First-principles data

Q: What does MACE-MPA-0 (machine-learned potential) give for BaGeF6 (R-3m) (+2.4% biaxial strain in the (0001) plane) (remark: without LO-TO splitting)?
A: The highest phonon wavenumber at q = 0 (without LO–TO splitting) is 571 cm-1.

Task: estimate the PBEsol result for a 2D sheet of TlGaTe2 (remark: without LO-TO splitting).
Answer: highest phonon wavenumber at q = 0 (without LO–TO splitting) 234 cm-1